Calculated properties

DFT (r2SCAN) run on La₂MoO₆ in I4₁/acd, #142 finished: orientation-averaged linear expansion coefficient α(300 K) = 10.2 ppm/°C, mean coefficient of linear thermal expansion from 300 to 1000 K = 11.2 ppm/°C, fully quasi-harmonic thermal expansion coefficient at room temperature = 10.8 ppm/°C, Grüneisen parameter γ at room temperature = 1.43, (∂P/∂T)_V at room temperature = 3.1 MPa/K, ΔV_ZP/V_static = 0.59 % of volume
DFT (r2SCAN) run on La₃As₅O₁₂ in I4̄3m, #217 (remark: has imaginary modes) finished: maximum imaginary frequency in the phonon spectrum (given as negative) = -131 cm⁻¹, maximum phonon wavenumber = 771 cm⁻¹
r2SCAN+U run on La₂NiO₄ in I4/mmm, #139, Ni 2p3/2 core level finished: core-level-to-VBM binding energy difference = 856.00 eV
DFT (r2SCAN) run on Rb₂Zn₃S₄ in Ibam, #72 finished: first moment of the normalized rubidium partial phonon density of states = 69 cm⁻¹, first moment of the normalized zinc partial phonon density of states = 144 cm⁻¹, first moment of the normalized sulfur partial phonon density of states = 229 cm⁻¹